DFT (PBEsol) gives the (110) surface plane of Nb1 Pt2 in I4/mmm (4.8 Å thick film) a density of electronic states g(E) within roughly 0.2 eV on either side of the Fermi level of 0.763 states/eV per atom.
HSE06+D3(BJ) predicts that Hf1 S2 Sn1 Te2 in P2/m has a density of electronic states g(E) within roughly 0.2 eV on either side of the Fermi level of 0.110 states/eV per atom.
DFT (PBEsol) gives a film with its surfaces parallel to the (10-10) planes of Au1 Cu1 Pd2 Sn4 (~11 Å thick, outermost Sn replaced by In) (remark: doubtful) a density of electronic states g(E) within roughly 0.2 eV on either side of the Fermi level of 0.387 states/eV per atom.
rev-vdW-DF2+U+SOC predicts that Ho1 Tl3 in Pm-3m has a density of electronic states g(E) within roughly 0.2 eV on either side of the Fermi level of 0.759 states/eV per atom, a largest atomic spin magnetic moment of 3.881 Bohr magnetons and a magnitude of the largest atomic orbital magnetic moment of 2.675 Bohr magnetons.
HSE06 hybrid DFT gives the (110) surface plane of Cu1 La2 Ni1 Pd1 in P2_1/m (14.1 Å thick film) a density of electronic states g(E) within roughly 0.2 eV on either side of the Fermi level of 0.554 states/eV per atom.
r2SCAN meta-GGA predicts that the (110) surface plane of Ga1 Hf5 Mn4 in P4/mmm (6.7 Å thick film) has a density of electronic states g(E) within roughly 0.2 eV on either side of the Fermi level of 0.869 states/eV per atom, a spin polarization around the Fermi energy of -40.78 % and a largest atomic spin magnetic moment of 3.564 Bohr magnetons.
DFT (PBEsol) predicts that the (110) surface plane of Ta4 Ti4 W3 in C2/m (4.5 Å thick film) has a density of electronic states g(E) within roughly 0.2 eV on either side of the Fermi level of 1.406 states/eV per atom.
DFT (PBEsol) gives the (100) surface plane of Mo1 Ta2 in C2/m (4.0 Å thick film) (remark: doubtful) a density of electronic states g(E) within roughly 0.2 eV on either side of the Fermi level of 1.542 states/eV per atom.
HSE06 hybrid DFT gives Pt2AgZn2 in P4/mbm a density of electronic states g(E) within roughly 0.2 eV on either side of the Fermi level of 0.217 states/eV per atom.
r2SCAN meta-GGA predicts that the (0001) surface plane of In6 Pt1 Sr2 in P-3m1 (12.6 Å thick film) (remark: doubtful) has a density of electronic states g(E) within roughly 0.2 eV on either side of the Fermi level of 0.666 states/eV per atom.
WC predicts that the (100) surface of CuO in I4/m (10.3 Å film) has a density of electronic states g(E) within roughly 0.2 eV on either side of the Fermi level of 0.584 states/eV per atom.
BLYP predicts that RuB2 in Pmmn has a density of electronic states g(E) within roughly 0.2 eV on either side of the Fermi level of 0.213 states/eV per atom.